Mg$_4$La$_2$Zn$_3$Hg (#38)
functional: PBEsol
average bond length from Hg to its 5 closest atoms: 2.784 Å

SrZnHgAl$_2$ (#63)
functional: r2SCAN
average bond length from Hg to its 5 closest atoms: 2.731 Å